DFT results

| Crystal | Symmetry | Method | Result |
|---|---|---|---|
| Au₂CaS₂ | I4₁/amd, tetragonal | DFT (r2SCAN) | first-neighbor distance r(Au–S) 2.32 Å; first-neighbor distance r(Ca–S) 2.87 Å |
| AuGa₂LaMg | Imm2, orthorhombic | DFT (r2SCAN) | first-neighbor distance r(Au–Ga) 2.56 Å; first-neighbor distance r(Mg–Au) 2.65 Å; d_NN(Ga–Ga) 2.67 Å; first-neighbor distance r(La–Ga) 3.28 Å |
| GaRb₃Sb₂ | Ibam, orthorhombic | r2SCAN+rVV10 | first-neighbor distance r(Ga–Sb) 2.76 Å; first-neighbor distance r(Rb–Sb) 3.53 Å |
| Zr3Cu4Ge4 | Immm | DFT (r2SCAN) | first-neighbor distance r(Cu–Ge) 2.38 Å; first-neighbor distance r(Zr–Ge) 2.80 Å; first-neighbor distance r(Zr–Cu) 2.90 Å |
| As₃Ca₂GaNi₄ | P4̄m2, tetragonal | DFT (r2SCAN) | first-neighbor distance r(Ni–As) 2.35 Å; first-neighbor distance r(Ni–Ga) 2.38 Å; first-neighbor distance r(Ca–As) 3.07 Å |
| Ca₂NTl | Cmcm, orthorhombic | DFT (r2SCAN) | first-neighbor distance r(Ca–N) 2.36 Å; d_NN(Tl–Tl) 3.04 Å |
| HfSb₂Sn₄Zr₂ | C2, monoclinic | DFT (r2SCAN) | d_NN(Sn–Sn) 2.97 Å; first-neighbor distance r(Hf–Sb) 2.98 Å; first-neighbor distance r(Zr–Sb) 2.99 Å; first-neighbor distance r(Zr–Sn) 3.00 Å |
| CeO₅RbV | C2/c, monoclinic | DFT (r2SCAN) | first-neighbor distance r(V–O) 1.71 Å; first-neighbor distance r(Ce–O) 2.10 Å; first-neighbor distance r(Rb–O) 2.75 Å |
| Sc2IrAuC | P4/mmm | DFT (r2SCAN) | first-neighbor distance r(Ir–C) 1.91 Å; first-neighbor distance r(Sc–C) 2.31 Å; first-neighbor distance r(Sc–Au) 3.00 Å |
| CaCuPt | Imma, orthorhombic | DFT (r2SCAN) | d_NN(Cu–Cu) 2.54 Å; first-neighbor distance r(Pt–Cu) 2.64 Å; first-neighbor distance r(Ca–Pt) 3.04 Å |
| MnAgAu2 | Fm-3m | DFT (r2SCAN) | first-neighbor distance r(Ag–Au) 2.81 Å; first-neighbor distance r(Mn–Au) 2.81 Å |
| CaLa3Ir | P-1 | DFT (r2SCAN) | first-neighbor distance r(La–Ir) 2.77 Å; first-neighbor distance r(Ca–Ir) 2.91 Å |
| Zr2RuAg | P4/mmm | DFT (r2SCAN) | first-neighbor distance r(Zr–Ru) 2.81 Å; first-neighbor distance r(Zr–Ag) 3.01 Å |
| IrLaPdY | F4̄3m, cubic | DFT (r2SCAN) | first-neighbor distance r(La–Ir) 3.07 Å; first-neighbor distance r(Y–Ir) 3.07 Å; first-neighbor distance r(Y–Pd) 3.07 Å |
| AgPd₂Sr₄ | Cm, monoclinic | DFT (r2SCAN) | first-neighbor distance r(Pd–Ag) 2.89 Å; d_NN(Pd–Pd) 2.92 Å; first-neighbor distance r(Sr–Pd) 3.06 Å; first-neighbor distance r(Sr–Ag) 3.21 Å |
| Ti₆V₇ | R3̄m, rhombohedral | DFT (r2SCAN) | d_NN(Ti–Ti) 2.40 Å; d_NN(V–V) 2.44 Å; first-neighbor distance r(Ti–V) 2.83 Å |
| CuGa4 | Cmcm | DFT (r2SCAN) | first-neighbor distance r(Cu–Ga) 2.52 Å; d_NN(Ga–Ga) 2.52 Å |
| Zr2Pd3Si4 | Cmce | DFT (r2SCAN) | first-neighbor distance r(Pd–Si) 2.40 Å; first-neighbor distance r(Zr–Si) 2.87 Å |
| BrHIY | R3m, rhombohedral | r2SCAN+rVV10 | first-neighbor distance r(Y–H) 2.25 Å; first-neighbor distance r(Y–Br) 2.93 Å; first-neighbor distance r(H–I) 3.09 Å |
| AlLa₄Mg | C2/m, monoclinic | DFT (r2SCAN) | first-neighbor distance r(La–Al) 3.30 Å; first-neighbor distance r(La–Mg) 3.39 Å |
| Cs2YAcS4 | P2/m | r2SCAN+rVV10 | first-neighbor distance r(Y–S) 2.78 Å; first-neighbor distance r(Ac–S) 2.97 Å; first-neighbor distance r(Cs–S) 3.45 Å |
| Cu₂LaO₄ | C2/c, monoclinic | DFT (r2SCAN) | first-neighbor distance r(Cu–O) 1.85 Å; first-neighbor distance r(La–O) 2.50 Å |
| C₁₂H₂₄N₃O₁₂Sm | R3, rhombohedral | r2SCAN+rVV10 | first-neighbor distance r(H–O) 0.99 Å; first-neighbor distance r(N–H) 1.02 Å; first-neighbor distance r(H–C) 1.09 Å; first-neighbor distance r(C–O) 1.25 Å; first-neighbor distance r(Sm–O) 2.37 Å |
| CuPd₅Zn₄ | P4/mmm, tetragonal | DFT (r2SCAN) | first-neighbor distance r(Pd–Zn) 2.59 Å; first-neighbor distance r(Pd–Cu) 2.61 Å |
| F₆Rb₂SnZn | Fm3̄m, cubic | DFT (r2SCAN) | first-neighbor distance r(Zn–F) 2.04 Å; first-neighbor distance r(Sn–F) 2.35 Å; first-neighbor distance r(Rb–F) 3.11 Å |
| CuIr₂Mg | C2/m, monoclinic | DFT (r2SCAN) | first-neighbor distance r(Ir–Cu) 2.62 Å; first-neighbor distance r(Mg–Ir) 2.68 Å |
| Al₄RuSc₅ | P4/mmm, tetragonal | DFT (r2SCAN) | first-neighbor distance r(Sc–Ru) 2.78 Å; first-neighbor distance r(Sc–Al) 2.91 Å |
| NbRhV₂ | P4₂/mmc, tetragonal | DFT (r2SCAN) | d_NN(V–V) 2.39 Å; d_NN(Nb–Nb) 2.48 Å; first-neighbor distance r(V–Rh) 2.71 Å |
| Sr2InSn | P21/m | DFT (r2SCAN) | first-neighbor distance r(In–Sn) 2.96 Å; first-neighbor distance r(Sr–Sn) 3.48 Å |
| I₁₂Mg₅V | C2/m, monoclinic | r2SCAN+U+rVV10 | first-neighbor distance r(V–I) 2.87 Å; first-neighbor distance r(Mg–I) 2.92 Å |
| IrSiU | Pnma, orthorhombic | DFT (r2SCAN) | first-neighbor distance r(Ir–Si) 2.50 Å; first-neighbor distance r(U–Ir) 2.89 Å |
| FeInLa₃ | Pm3̄m, cubic | DFT (r2SCAN) | first-neighbor distance r(La–Fe) 2.63 Å; first-neighbor distance r(La–In) 3.72 Å |